Calculations on Ti3WSe3Te5 in P3m1 with HSE06 hybrid DFT yield a calculated band gap of 0.00 eV.
Calculations on TiFeIrZn in F-43m (spins parallel) with DFT-LDA yield a volume of 12.7 Å³/atom.
Calculations on monoclinic Al3GaGe4Se4 in C2/m with r2SCAN+D3(BJ) yield a volume of 24.1 Å³/atom.
With MS-PBEl, we obtain for tetragonal MgIrAgIn in P42/mmc a density of states within about 0.4 eV of the Fermi level of 0.380 states/eV per atom.
Calculations on cubic Na3TeF in Pm-3m (+0.5% biaxial strain in the (001) plane) with PBEsol+D3(BJ) yield a volume of 19.2 Å³/atom.
With sX-LDA, we obtain for rhombohedral cadmium monosulfide in R3m a calculated smallest direct gap of 1.747 eV. In the lab, CdS (P63mc) shows a band gap of 2.4 eV (bulk).
Calculations on V5MnCo4 in P4/mmm with r2SCAN meta-GGA (remark: doubtful) yield a density of 7.569 g/cm³, a mean distance to the nearest neighbour of 2.491 Å, a lattice constant a of 2.884 Å, a lattice constant c of 14.38 Å and a mean distance from the Co site to its 8 nearest neighbours of 2.500 Å.
Calculations on monoclinic AuNiS2 in C2/c with MACE-MPA-0 (machine-learned potential) yield a bulk modulus of 73 GPa.
With DFT (PBEsol), we obtain for monoclinic Ta2NbSbO10 in Pm a lattice constant a of 5.266 Å, a lattice constant b of 3.529 Å, a lattice constant c of 12.44 Å, a density of 5.293 g/cm³, a mean distance to the nearest neighbour of 1.877 Å and a β of the conventional cell of 90.30 °.
Calculations on Sc2MnIr2NiAl2 in P-4m2 with PET-OMat-S (machine-learned potential) yield a volume of 15.0 Å³/atom.
With r2SCAN meta-GGA, we obtain for trigonal SrCaAu2Ga2 in P-3m1 (-2% uniaxial strain along [0001]) (remark: doubtful: the k-mesh, or the interpolation on it, may be too coarse) a density of states within about 0.2 eV of the Fermi level of 0.522 states/eV per atom.
With MVS, we obtain for α-quartz silicon(IV) oxide (+3% shear strain between [0001] and [11-20]) (remark: doubtful: the differences between the cells may be largely numerical noise or rounding) a mean electron effective mass of 0.52 m_e. Experiment gives SiO2 (amorphous) an electron mass of 0.5 m_e (film, tunnelling effective mass, thermally grown thin oxide, Fowler-Nordheim tunnelling).